First-principles data

[hybrid DFT (HSE06)] Cu₂Ni₅Ti (I4/mmm), +0.8% biaxial strain in the (001) plane: volume = 11.3 Å³ per atom
[SevenNet-l3i5 (machine-learned potential)] Y2Pd4In3 (P-3m1) (remark: without LO-TO splitting): top optical phonon = 159 cm⁻¹